Np1 Si1 (P2$_{1}$/m), biaxially strained by +1.5% in the (100) plane by DFT-LDA => density of states within about 0.4 eV of the Fermi energy 2.401 states/eV per atom, largest atomic spin magnetic moment 2.939 Bohr magnetons
Ni1 O3 Sb1 (Pnma) by OFR2 (remark: not the ground state) => density of states within about 0.4 eV of the Fermi energy 0.331 states/eV per atom, spin polarization near E$_{F}$ 2.24 %, largest atomic spin magnetic moment 1.535 Bohr magnetons